DFT results

ωB97M-V//ωB97X-D3(BJ) run on the gas-phase dissociative ionization e⁻ + GeCl(NMe2) → GeCl + NMe2⁺ + 2 e⁻ (remark: not checked against measurements; a ground state's spin is unsure; the ion is taken intact, though it has a lower isomer) finished: thermochemical threshold energy at 0 K = 12.10 eV
r2SCAN-D4//ωB97X-D3(BJ) run on gas-phase dissociative electron attachment e⁻ + ZrCl4(OMe2) → ZrCl4⁻ + Me2O (remark: not checked against measurements) finished: thermochemical threshold energy at 0 K = -0.82 eV
B2GP-PLYP-D3(BJ)//ωB97X-D3(BJ) run on gas-phase dissociative ionization e⁻ + SnHEt2 → SnHEt + C2H5⁺ + 2 e⁻ (remark: not checked against measurements) finished: thermochemical threshold energy at 0 K = 9.58 eV
ωB97M-V//ωB97X-D3(BJ) run on process ZrF4(NH3)(g) + e⁻ → ZrF3(NH3)(g) + F⁺(g) + 2e⁻ (remark: not checked against measurements) finished: thermochemical threshold energy at 0 K = 24.21 eV